Task: estimate the PET-OMat-S (machine-learned potential) result for Cs5CuBi2 (space group R-3m).
Answer: shear modulus (Hill average) 3.94 GPa, Young's modulus (Hill average) 10.48 GPa, elastic constant C11 18.36 GPa, elastic constant C12 9.16 GPa, elastic constant C13 3.02 GPa and elastic constant C33 26.36 GPa

Q: What does SevenNet-0 (machine-learned potential) give for Rb2PdI6 (space group I4/m) (remark: doubtful)?
A: The shear modulus (Hill average) is 2.09 GPa, the Young's modulus (Hill average) is 5.83 GPa, the elastic constant C11 is 12.25 GPa, the elastic constant C12 is 7.31 GPa, the elastic constant C13 is 8.15 GPa and the elastic constant C33 is 11.41 GPa.

Task: estimate the BEEF-vdW result for Sn2PtS3Se3 (space group P3m1).
Answer: shear modulus (Hill average) 14.43 GPa, Young's modulus (Hill average) 35.86 GPa, elastic constant C11 108.9 GPa and elastic constant C12 27.16 GPa

Q: What does MACE-MPA-0 (machine-learned potential) give for CoNi4 (space group I4/m)?
A: The shear modulus (Hill average) is 106.0 GPa, the Young's modulus (Hill average) is 273.9 GPa, the elastic constant C11 is 337.7 GPa, the elastic constant C12 is 148.1 GPa, the elastic constant C13 is 174.1 GPa and the elastic constant C33 is 305.8 GPa.

Task: estimate the GGA-PBEsol result for In2Ga4PSb5 (space group P3m1).
Answer: shear modulus (Hill average) 24.85 GPa, Young's modulus (Hill average) 63.77 GPa, elastic constant C11 80.99 GPa, elastic constant C12 34.70 GPa and elastic constant C13 25.78 GPa

Task: estimate the SevenNet-l3i5 (machine-learned potential) result for La2OSe2 (space group Cmc21) (remark: doubtful: it relaxed to a cell whose proportions differ from the given one's by over 8%).
Answer: shear modulus (Hill average) 24.29 GPa, Young's modulus (Hill average) 64.51 GPa, Poisson's ratio (Hill average) 0.328, longitudinal speed of sound in a polycrystal 4.005 km/s, transverse speed of sound in a polycrystal 2.026 km/s and elastic Debye temperature 230.2 K

Q: What does PET-MAD-S 1.6+D3(BJ) (machine-learned potential) give for Li2Y2IBr7 (space group Cm)?
A: The shear modulus (Hill average) is 8.51 GPa, the Young's modulus (Hill average) is 21.33 GPa, the highest zone-centre vibration of the computed cell is 284.0 cm⁻¹, the energy of mixing from LiYI4 and LiYBr4 in the P2/m structure is 3.398 meV/atom and the Poisson's ratio (Hill average) is 0.253.

Task: estimate the rVV10 result for Nb2CSTe (space group P3m1).
Answer: shear modulus (Hill average) 45.86 GPa, Young's modulus (Hill average) 113.6 GPa, elastic constant C11 222.4 GPa, elastic constant C12 52.41 GPa, elastic constant C13 24.20 GPa and elastic constant C33 84.39 GPa

Q: What does SevenNet-0 (machine-learned potential) give for MgPt5Zn4 (space group P4/mmm)?
A: The shear modulus (Hill average) is 30.33 GPa, the Young's modulus (Hill average) is 85.81 GPa, the elastic constant C11 is 200.3 GPa, the elastic constant C12 is 142.6 GPa, the elastic constant C13 is 160.1 GPa and the elastic constant C33 is 182.6 GPa.

Task: estimate the PET-OMat-S (machine-learned potential) result for Ba2CdP2 (space group Ibam).
Answer: shear modulus (Hill average) 15.33 GPa, Young's modulus (Hill average) 40.76 GPa, highest zone-centre vibration of the computed cell 249.7 cm⁻¹, Poisson's ratio (Hill average) 0.329, longitudinal speed of sound in a polycrystal 3.559 km/s and transverse speed of sound in a polycrystal 1.796 km/s

Task: estimate the MACE-MPA-0 (machine-learned potential) result for Sc8FeCu2 (space group C2/m).
Answer: shear modulus (Hill average) 31.72 GPa, Young's modulus (Hill average) 82.93 GPa, Poisson's ratio (Hill average) 0.307, longitudinal speed of sound in a polycrystal 5.293 km/s, transverse speed of sound in a polycrystal 2.793 km/s and elastic Debye temperature 341.7 K

Q: What does PET-OMAD-S (machine-learned potential) give for YPt3P (space group I4mm)?
A: The shear modulus (Hill average) is 58.02 GPa, the Young's modulus (Hill average) is 157.0 GPa, the elastic constant C11 is 231.4 GPa, the elastic constant C12 is 149.2 GPa, the elastic constant C13 is 139.8 GPa and the elastic constant C33 is 289.8 GPa.